Simulation summary

1. TaRhNi<sub>4</sub> (space group No. 216): HSE06 formation energy -0.20 eV/atom
2. HfNb<sub>2</sub>TaC<sub>4</sub> (space group No. 25): r²SCAN formation energy -0.83 eV/atom
3. TiSe<sub>2</sub>Cl<sub>2</sub> (space group No. 2): r²SCAN+D3(BJ) formation energy -1.29 eV/atom
4. InScB2N4 (space group I-42m): r²SCAN+D3(BJ) formation energy -0.56 eV/atom